Simulation summary

We ran r2SCAN-D4/SMD//B3LYP-D4 on the aqueous cleavage of the Hf-O bond of HfF3-OHf(OH)3 (a cluster model of HfO2) by water (3 further explicit waters, in pure water, hydrolysis) (remark: this method missed its lab check; the metal has fewer neighbors than in many solids, so may react far more easily than its film; the metal may hold too few waters; ωB97M-V's barriers on metals are below measured ones; forms with a further bridge, which can be much lower, were left out) and found that its free energy of activation ΔG_act (25 °C, max. rise from reactants or any prior minimum) is 59.1 kJ/mol and its per-bond log10 TST rate (rate in s⁻¹) in water alone at T = 25 °C is 2.4.
When P on O's site in beta-Ga2O3 (C2/m) (on the O site with 3 Ga neighbours at a mean 1.87 Å, net spin 1 μB at charge +2 and 0 μB at charge +1, in a metastable form at charge +2) is calculated with DFT-HSE06 (remark: one charge is never the lowest (negative U)), the configuration coordinate displacement ΔQ for the +2/+1 transition is 2.47 amu^½ Å and the largest single-atom relaxation between charge states +2 and +1 is 0.17 Å.
We ran a mean-field microkinetic model on optB88-vdW//rev-vdW-DF2 (worse than guessing on published processes) on thermal ALD of TaN on the N-terminated TaN(10-11) surface of the ε phase, with TaI5 as the first and (CH3)3CNH2 as the second reactant (doses: 10 Pa for 2 s then 100 Pa for 10 s, with 5 s purges) (remark: this model missed its lab check; the model lacks some of a nitride's states, so a lack of growth may be false; no growth of TaN, with solid C favoured; that may be false, as this functional puts deposition too far uphill) and found that its net per-cycle N growth at 300 °C is 0.011 atoms/nm², its net per-cycle Ta growth at 300 °C is 0.010 atoms/nm², its net per-cycle N growth at 400 °C is 0.00 atoms/nm² and its net per-cycle Ta growth at 400 °C is 0.00 atoms/nm².
When Au at an interstitial site in hexagonal AlTa2C (P63/mmc, #194) is calculated with DFT-r2SCAN (remark: not checked against measurements), the E_sol(Au) vs. bulk Au is 1.32 eV.